Computed values

When the (20-1) surface of Ac4Mg7Ge6 (C2/m) is calculated with DFT (r2SCAN), the surface formation energy is 0.82 J/m2.